First-principles data

- O_i in a melt-quenched a-InGaZnO₄ model, dT/dt = -3 K/ps during the quench, at a site where it rests at charge 0 as a peroxide ion, with O bonded to Ga at 2.04 Å, Zn at 2.13 Å, In at 2.27 Å, and O bonded to In at 2.16 Å, In at 2.20 Å: HISS (remark: a learned potential made the glass; not checked against measurements, and a related check on crystals missed; a single hole may be bound too weakly; one site in one model) transition level ε(−2/−1) measured down from the CBM 1.97 eV, transition level ε(−2/−1) measured from the VBM 1.42 eV